First-principles data

Ti<sub>6</sub>MoFe (#139), Nb dopant on a Mo site, 1 of 4 replaced; r²SCAN; cell length a: 4.379 Å; lattice parameter c: 13.24 Å; average nearest-neighbor distance at the 8-coordinate dopant site: 2.664 Å; change in average atomic volume: 0.545 %
Ba2AuO2F (R-3m); HSE; cell length a: 4.233 Å; lattice parameter c: 26.37 Å; ρ<sub>calc</sub>: 6.362 g/cm3; average nearest-neighbor distance: 2.343 Å; average bond length from Au to its 2 closest atoms: 1.999 Å
H<sub>2</sub>MnP<sub>2</sub>O<sub>7</sub> (#15); r²SCAN; cell length a: 7.100 Å; unit cell dimension b: 7.878 Å; lattice parameter c: 9.394 Å
TaTe<sub>4</sub> (#66); GGA-PBEsol; cell length a: 9.202 Å; unit cell dimension b: 9.207 Å; lattice parameter c: 6.779 Å
LiNbO2 (P63/mmc), B substituting for O, 1 in 16; r²SCAN; cell length a: 2.940 Å; lattice parameter c: 10.41 Å; average nearest-neighbor distance at the 6-coordinate dopant site: 2.184 Å; change in average atomic volume: 2.584 %
IrInO<sub>4</sub> (#13); r²SCAN; cell length a: 4.607 Å; unit cell dimension b: 5.753 Å; lattice parameter c: 5.322 Å
In<sub>4</sub>Te<sub>2</sub>SeS (#160), P dopant on a Te site (site 2 of 2), 1 of 8 replaced; r2SCAN+D3(BJ); cell length a: 4.147 Å; lattice parameter c: 49.90 Å; average nearest-neighbor distance at the 3-coordinate dopant site: 2.505 Å; change in average atomic volume: -2.322 %
YScAlInN<sub>4</sub> (#8); r²SCAN; cell length a: 10.72 Å; unit cell dimension b: 3.219 Å; lattice parameter c: 5.545 Å
Zr<sub>2</sub>InN MAX phase, B dopant on a N site, 1 of 8 replaced; r²SCAN; cell length a: 3.322 Å; lattice parameter c: 14.85 Å; average nearest-neighbor distance at the 6-coordinate dopant site: 2.323 Å; change in average atomic volume: 1.537 %
InSiTe<sub>3</sub> (#162), Re dopant on a Si site, 16.7% Re doping; r2SCAN+rVV10; cell length a: 7.087 Å; lattice parameter c: 7.182 Å; average nearest-neighbor distance at the 4-coordinate dopant site: 2.478 Å; change in average atomic volume: -0.124 %
Ni<sub>2</sub>InBi (#187), Sb dopant on a Bi site (site 1 of 2), 1 of 9 replaced; r²SCAN; cell length a: 5.354 Å; lattice parameter c: 8.620 Å; average nearest-neighbor distance at the 6-coordinate dopant site: 2.617 Å; change in average atomic volume: -0.677 %
Mg<sub>2</sub>Rh<sub>3</sub>Si (#65); r²SCAN; cell length a: 4.239 Å; unit cell dimension b: 12.73 Å; lattice parameter c: 6.126 Å; ρ<sub>calc</sub>: 7.745 g/cm3; average nearest-neighbor distance: 2.552 Å; shortest interatomic contact: 2.488 Å
B2 VRu, Lu dopant on a vanadium site, 25% Lu doping; GGA-PBEsol; cell length a: 3.050 Å; average nearest-neighbor distance at the 8-coordinate dopant site: 2.641 Å; change in average atomic volume: 8.193 %
B2 AgCd, Li dopant on an Ag site, 25% Li doping; r²SCAN; cell length a: 3.337 Å; average nearest-neighbor distance at the 8-coordinate dopant site: 2.890 Å; change in average atomic volume: -1.331 %
TaRuPd<sub>2</sub> (#123), Fe dopant on a Ru site, 1 of 8 replaced; GGA-PBEsol; cell length a: 3.814 Å; lattice parameter c: 4.021 Å; average nearest-neighbor distance at the 12-coordinate dopant site: 2.732 Å; change in average atomic volume: -0.268 %
Ba2LaNbO6 (C2/m), Sb substituting for Nb, 1 in 4; r²SCAN; cell length a: 10.54 Å; unit cell dimension b: 6.094 Å; lattice parameter c: 6.167 Å; average nearest-neighbor distance at the 6-coordinate dopant site: 2.003 Å; change in average atomic volume: -0.012 %
Fe<sub>6</sub>Co<sub>2</sub>PtNi (#99), Mn dopant on a Fe site (next to 4 Fe and 4 Ni), 4.17% Mn doping; GGA-PBEsol; cell length a: 2.743 Å; lattice parameter c: 15.34 Å; average nearest-neighbor distance at the 8-coordinate dopant site: 2.433 Å; change in average atomic volume: 0.092 %
SrSnO<sub>3</sub> (#74), W dopant on a Sn site, 1 of 6 replaced; r²SCAN; cell length a: 5.696 Å; unit cell dimension b: 8.081 Å; lattice parameter c: 5.748 Å; average nearest-neighbor distance at the 6-coordinate dopant site: 2.037 Å; change in average atomic volume: -0.264 %
chalcopyrite AgGaSe<sub>2</sub>, Zr dopant on an Ag site, 1 of 8 replaced; r²SCAN; cell length a: 6.017 Å; lattice parameter c: 11.24 Å; average nearest-neighbor distance at the 4-coordinate dopant site: 2.656 Å; change in average atomic volume: 2.250 %
chalcopyrite CuGaS<sub>2</sub>, Pd dopant on a Cu site, 1 of 8 replaced; r²SCAN; cell length a: 5.338 Å; lattice parameter c: 10.54 Å; average nearest-neighbor distance at the 4-coordinate dopant site: 2.392 Å; change in average atomic volume: 1.003 %
Pd4Au2Ag (P1); r²SCAN; cell length a: 4.896 Å; unit cell dimension b: 6.320 Å; lattice parameter c: 7.465 Å
MgZn<sub>3</sub>O<sub>4</sub> (#9), Cu dopant on a Zn site (site 3 of 3), 1 of 12 replaced; r²SCAN; cell length a: 6.513 Å; unit cell dimension b: 11.14 Å; lattice parameter c: 6.124 Å; average nearest-neighbor distance at the 4-coordinate dopant site: 1.981 Å; change in average atomic volume: -0.134 %
Hf2V3Rh (R-3m); r²SCAN; cell length a: 5.133 Å; lattice parameter c: 12.71 Å
Pb2CGe (R3m); GGA-PBEsol; cell length a: 4.047 Å; lattice parameter c: 20.95 Å; ρ<sub>calc</sub>: 8.367 g/cm3; average nearest-neighbor distance: 2.413 Å; shortest interatomic contact: 2.283 Å
ScGeSbSe<sub>4</sub> (#160); r2SCAN+rVV10; cell length a: 3.900 Å; lattice parameter c: 39.99 Å
cubic Y2O3 (Ia-3), V substituting for Y (site 1 of 2), 1 in 16; r²SCAN; cell length a: 10.54 Å; average nearest-neighbor distance at the 6-coordinate dopant site: 2.106 Å; change in average atomic volume: -2.087 %
RuGaO<sub>4</sub>, (001) film, ~8 Å thick ({101} of the parent tetragonal lattice); GGA-PBEsol; cell length a: 4.496 Å; unit cell dimension b: 5.433 Å; average nearest-neighbor distance: 1.859 Å; height difference Δz between the highest and lowest atoms: 6.613 Å
CdZn2Se2Te (Cm); r²SCAN; cell length a: 13.92 Å; unit cell dimension b: 4.216 Å; lattice parameter c: 12.00 Å
HfTaSi2C4 (P3m1), N substituting for C (next to 3 Hf and 1 Ta), 25% N; r²SCAN; cell length a: 3.236 Å; lattice parameter c: 10.96 Å; average nearest-neighbor distance at the 4-coordinate dopant site: 2.053 Å; change in average atomic volume: -1.841 %
SrNiSn3 (I4mm), Ca substituting for Sr, 1 in 5; r²SCAN; cell length a: 4.729 Å; lattice parameter c: 10.91 Å; average nearest-neighbor distance at the 17-coordinate dopant site: 3.595 Å; change in average atomic volume: -0.653 %
LaSn (#11); r²SCAN; cell length a: 4.843 Å; unit cell dimension b: 4.444 Å; lattice parameter c: 6.470 Å; ρ<sub>calc</sub>: 6.625 g/cm3; average nearest-neighbor distance: 3.186 Å; average bond length from La to its 7 closest atoms: 3.414 Å
Hf<sub>2</sub>Fe<sub>3</sub>Al (#194), Zr dopant on a Hf site, 1 of 12 replaced; GGA-PBEsol; cell length a: 4.952 Å; lattice parameter c: 7.961 Å; average nearest-neighbor distance at the 16-coordinate dopant site: 2.922 Å; change in average atomic volume: 0.162 %